First-principles data

## WMo2Si6 (space group C222), +1% uniaxial strain along [100]
PBEsol results
volume: 13.3 Å³/atom